Within HSE06 on r2SCAN geometries, heavily doped GaAs (F-43m) with 3.7% substitution of As by Ge ([Ge] = 8.1×10²⁰ cm⁻³) (neutral dopants arranged periodically, fixed undoped r2SCAN cell, without spin-orbit interaction) (remark: not checked against measurements) is found to have a M_rms·V_cell for dopant scattering of holes (q = 0.64 Å⁻¹, states 0.34 eV from E_v) of 60 eV Å³.
heavily doped InP (F-43m) with 1.56% substitution of In by Mg ([Mg] = 3.1×10²⁰ cm⁻³) (ordered neutral dopants, r2SCAN+rVV10 lattice parameters of the pristine host, spin-orbit coupling neglected) was studied in TASK on r2SCAN geometries (remark: not checked against measurements), where its M_rms·V_cell for dopant scattering of holes (q = 0.46 Å⁻¹, states 0.16 eV from E_v) equals 22 eV Å³.
2H-WSe₂ (P63/mmc) substitutionally doped with niobium to 5.0×10²⁰ cm⁻³ (3.12% of the tungsten sites) (bulk layered structure, periodically repeated neutral impurities, r2SCAN+rVV10 lattice of the pure host, spin-orbit coupling not included) was studied in r2SCAN on r2SCAN+rVV10 geometries (remark: not checked against measurements), where its M_rms·V_cell for dopant scattering of holes (q = 0.95 Å⁻¹, states 0.27 eV from E_v) equals 32 eV Å³.
Si3Ge (P-4m2) with Ga on 1.04% of the Si sites (3.8×10²⁰ cm⁻³) (ordered alloy, periodic array of neutral dopants, site beside 2 Si and 2 Ge, at the undoped r2SCAN lattice, site symmetry mm2, no spin-orbit coupling) was studied in r²SCAN (remark: not checked against measurements; another form is close in energy, and other methods may prefer it), where its M_rms·V_cell for dopant scattering of holes (q = 0.49 Å⁻¹, states 0.25 eV from E_v) equals 59 eV Å³.
crystalline GaAs (F-43m) containing 6.25 Ge_As impurities per hundred As sites (1.4×10²¹ cm⁻³) (neutral dopants arranged periodically, fixed undoped r2SCAN cell, without spin-orbit interaction) was studied in TASK on r2SCAN geometries (remark: not checked against measurements), where its M_rms·V_cell for dopant scattering of holes (q = 0.78 Å⁻¹, states 0.29 eV from E_v) equals 120 eV Å³.
Within TASK on r2SCAN geometries, Ge:In (Fd-3m, 3.12 at.% substitutional, N_In = 1.4×10²¹ cm⁻³) (neutral dopants on a regular lattice, r2SCAN cell of the dopant-free crystal, SOC off, L valley used for the CBM) (remark: not checked against measurements) is found to have a M_rms·V_cell for dopant scattering of holes (q = 0.78 Å⁻¹, states 0.40 eV from E_v) of 130 eV Å³.
heavily doped GaAs (F-43m) with 1.56% substitution of Ga by Zn ([Zn] = 3.4×10²⁰ cm⁻³) (neutral dopants arranged periodically, fixed undoped r2SCAN cell, without spin-orbit interaction) was studied in r²SCAN (remark: not checked against measurements), where its M_rms·V_cell for dopant scattering of holes (q = 0.48 Å⁻¹, states 0.20 eV from E_v) equals 44 eV Å³.
Within LAK on r2SCAN+rVV10 geometries, 2H-WS2 (P63/mmc) with Ta on 2% of the W sites (3.7×10²⁰ cm⁻³) (bulk layered crystal, periodic array of neutral dopants, at the undoped r2SCAN+rVV10 lattice, no spin-orbit coupling) (remark: not checked against measurements) is found to have a M_rms·V_cell for dopant scattering of holes (q = 0.46 Å⁻¹, states 0.34 eV from E_v) of 120 eV Å³.